We ran optB86b-vdW on a (110)-oriented slab of Pd-Al compound PdAl2 (with a thickness of about 15 Å) and found that its WF is 4.61 eV.